Calculated properties

Formula & System & Functional & Remark & Work function Φ of the uncoated substrate [eV] \\
\hline
bare RuO2(110) & ordered monolayer of the carboxylic acid C7H6O2 (R-COOH → RCOO* + H*, R = phenyl, H* on a surface anion), 2.55 molecules per nm², 1 per cell & r2SCAN+rVV10 on rev-vdW-DF2 geometries & not checked against measurements; r2SCAN+rVV10's magnetism here may be an artefact & 5.61 \\
pristine Al(111) & ordered monolayer of the alkyne C8H6 (R-C≡CH → RCC* + ½ H2, R = phenyl), molecules packed at 3.63 per nm², 1 to a cell & rev-vdW-DF2 & not checked against measurements & 4.25 \\
pristine RuAl(110) & ordered monolayer of the thiol C6HF5S (R-SH → RS* + ½ H2, R = pentafluorophenyl), molecules packed at 3.99 per nm², 2 to a cell & optB88-vdW on rev-vdW-DF2 geometries & not checked against measurements; r2SCAN+rVV10's magnetism here may be an artefact; noisy by about 0.05 eV & 4.92 \\
pristine Ir(111) & ordered monolayer of the carboxylic acid C8H8O2 (R-COOH → RCOO* + ½ H2, R = benzyl), molecules packed at 4.49 per nm², 2 to a cell & rev-vdW-DF2 & not checked against measurements & 5.79 \\
pristine Pt(111) & ordered monolayer of the phosphonic acid C6H7O3P (R-PO(OH)2 → RPO3* + H2, R = phenyl), molecules packed at 3.75 per nm², 1 to a cell & optB88-vdW on rev-vdW-DF2 geometries & not checked against measurements; noisy by about 0.05 eV & 6.00 \\